{"compound": "orthorhombic NaBaLaWO6", "space_group": "No. 48", "method": "HSE06", "atomic volume [Å3/atom]": 15.0}
{"compound": "orthorhombic ZnZr6N4", "space_group": "No. 63", "method": "r²SCAN", "modulus of rigidity [GPa]": 110, "E [GPa]": 277}
{"compound": "orthorhombic Li2BaMg10 (012)", "space_group": "No. 69", "method": "r²SCAN", "WF [eV]": 3.35}
{"compound": "tetragonal Li2Pd2Si", "space_group": "No. 139", "method": "r²SCAN+rVV10", "atomic volume [Å3/atom]": 13.9}
{"compound": "Cu3NbTe2Se2", "space_group": "Cmm2", "method": "HSE06", "calculated direct band gap [eV]": 2.31, "D_calc [g/cm³]": 5.68, "ΔE vs. competing phases [meV/atom]": 1}
{"compound": "monoclinic CuGaO3", "space_group": "No. 12", "method": "Meep, on r²SCAN+U with the gap of HSE06", "polarization contrast ratio of the wire grid at a wavelength of 365 nm [dB]": 17.1, "transmittance of the wire-grid polarizer at 365 nm [%]": 70}
{"compound": "stannite-type Cu2ZnSiTe4", "system": "temperature: 300", "method": "Boltzmann equation in the hybrid HSE06", "mean phonon thermal conductivity at 300 K from Boltzmann transport with the HSE06 hybrid functional [W/mK]": 7.21, "lattice contribution to the thermal conductivity at 300 K, minimized over direction (Boltzmann equation, HSE06 hybrid functional) [W/mK]": 6.09, "HSE06 Boltzmann-transport lattice thermal conductivity anisotropy (highest/lowest direction) at 300 K": 1.28, "HSE06-BTE average phonon linewidth normalized by frequency at 300 K [%]": 1.10, "fractional contribution of the wave-like channel to κph at T = 300 K (BTE, HSE06 force constants) [%]": 1.00}
{"compound": "monoclinic NbTe3", "space_group": "No. 11", "method": "r²SCAN+rVV10", "magnetic moment per atom [Bohr magnetons per atom]": 0.00}
{"compound": "tetragonal Ca2HgCdS4 (101)", "space_group": "No. 121", "method": "r²SCAN+rVV10", "ionisation energy [eV]": 5.83}
{"compound": "tetragonal AgCuCdSiTe4 (102)", "space_group": "No. 82", "method": "r²SCAN+rVV10", "surface energy σ [J m-2]": 0.46}
{"compound": "cubic PmMg (210)", "space_group": "No. 221", "method": "r²SCAN", "surface energy σ [J m-2]": 1.02}
{"compound": "trigonal HfTaSe4", "space_group": "No. 156", "method": "r²SCAN", "atomic volume [Å3/atom]": 25.2}
{"compound": "orthorhombic ScPdP", "space_group": "No. 62", "method": "r²SCAN", "formation energy per atom [eV atom⁻¹]": -1.33}
{"compound": "W3CoB3", "space_group": "Cmcm", "method": "r²SCAN", "formation energy per atom [eV atom⁻¹]": -0.42}
{"compound": "monoclinic Sc4SbS2", "space_group": "No. 12", "method": "r²SCAN", "D_calc [g/cm³]": 3.95, "ΔE vs. competing phases [meV/atom]": 173, "cohesive energy Ec [eV atom⁻¹]": 4.93, "total density of states (TDOS) at EF [per eV per atom]": 0.54}
{"compound": "tetragonal TaAu3", "space_group": "No. 123", "method": "r²SCAN", "current spin polarization (I_maj − I_min)/(I_maj + I_min) [%]": 0.00, "min. plasma freq. over all directions [eV]": 5.15, "free-carrier plasma frequency along the direction where it is highest [eV]": 7.16, "bulk resistivity times mean free path, ρ0λ [10⁻¹⁶ Ω m²]": 9.1, "ρλ figure of merit along the optimum axis [10⁻¹⁶ Ω m²]": 7.7, "highest ρλ among the transport axes [10⁻¹⁶ Ω m²]": 14.0}
{"compound": "CaNb2N3", "space_group": "P63/mcm", "system": "(0001) surface", "method": "r²SCAN", "WF [eV]": 2.68}
{"compound": "monoclinic Sr4V4O11", "space_group": "No. 12", "method": "r²SCAN", "maximum local magnetic moment [μ_B]": 1.48, "volume magnetization μ0M [T]": 0.00, "energy change from FM to the most stable non-FM ordering [meV per magnetic atom]": -31}
{"compound": "hexagonal TbCdSn", "space_group": "No. 194", "method": "Meep, on r²SCAN", "extinction ratio of the wire grid at 365 nm [dB]": 34.3, "365 nm transmittance as a wire-grid polarizer [%]": 65}
{"compound": "chalcopyrite BeSiAs2", "method": "Boltzmann equation in r²SCAN+rVV10", "Wigner coherence term as a fraction of the total lattice thermal conductivity at 300 K (r2SCAN, Boltzmann transport) [%]": 0.34, "κL,max/κL,min at 300 K (r2SCAN, BTE)": 1.02, "worst-direction phonon thermal conductivity kph at 300 K (Boltzmann transport, r2SCAN) [W/mK]": 126.28, "average phonon linewidth-to-frequency ratio at 300 K from the Boltzmann transport equation with r2SCAN [%]": 0.20, "average lattice thermal conductivity at 300 K (r2SCAN+rVV10) [W/mK]": 127.09}
{"compound": "NbSe2Cl2", "space_group": "P-1", "method": "r²SCAN+rVV10", "incompressibility [GPa]": 30}
{"compound": "monoclinic Sc2OSe2", "space_group": "No. 12", "method": "r²SCAN", "D_calc [g/cm³]": 4.32, "ΔE vs. competing phases [meV/atom]": 44, "cohesive energy Ec [eV atom⁻¹]": 5.75}
{"compound": "tetragonal Nb4CrSi3 (301)", "space_group": "No. 140", "method": "r²SCAN", "WF [eV]": 4.08}
{"compound": "SrSn3S4", "space_group": "R3m", "system": "gap: HSE06, wavelength: 589, thickness: 500", "method": "r²SCAN with independent particles and HSE06's gap, at long wavelengths", "n(0) (IPA)": 3.04, "IPA birefringence Δn(0) in the static limit": 0.046}
{"compound": "cubic Mg16ZnAl12", "space_group": "No. 217", "method": "r²SCAN", "formation energy per atom [eV atom⁻¹]": 0.01}
{"compound": "YCoNi", "space_group": "Imma", "method": "r²SCAN", "modulus of rigidity [GPa]": 35, "E [GPa]": 96}
{"compound": "CsSrP", "space_group": "P4/nmm", "method": "TASK", "excess of the minimum direct energy gap over Eg (DFT, TASK functional) [eV]": 0.14}
{"compound": "rhombohedral Sn2Te5 (0001)", "space_group": "No. 166", "method": "r²SCAN", "surface energy σ [J m-2]": 0.05}
{"compound": "monoclinic MgZn3O4", "space_group": "No. 8", "method": "strained cells' levels (r²SCAN, without spin-orbit coupling)", "deformation potential E_def of the valence band [eV]": 1.3}
{"compound": "ScSbTe3", "space_group": "R3m", "system": "(01-18) surface", "method": "r²SCAN+rVV10", "surface energy σ [J m-2]": 0.46}
{"compound": "MgTe2O5", "space_group": "Pbcn", "method": "PBE0, of the electrons alone, at long wavelengths", "optical anisotropy Δn": 0.104, "refraction index": 1.963}
{"compound": "AgAsSe", "space_group": "Pnma", "method": "r²SCAN+rVV10", "current spin polarization (I_maj − I_min)/(I_maj + I_min) [%]": 0.00, "root mean square Fermi velocity [10⁵ m/s]": 3.41, "min. plasma freq. over all directions [eV]": 0.52, "bulk resistivity times mean free path, ρ0λ [10⁻¹⁶ Ω m²]": 189.8, "ρλ figure of merit along the optimum axis [10⁻¹⁶ Ω m²]": 88.4, "highest ρλ among the transport axes [10⁻¹⁶ Ω m²]": 538.6}